{"formula": "D03 trimanganese silicide", "xc": "HSE06", "net spin moment [Bohr magnetons per atom]": 0.75}
{"formula": "cubic Ag5 Mg1", "sg": "F4̄3m, No. 216", "xc": "r2SCAN", "N(E) within ~0.2 eV of EF [states/eV per atom]": 0.337}